DFT results

With HSEsol, we obtain for MgCaS2 in Pmmn a calculated Eg (direct) of 2.881 eV.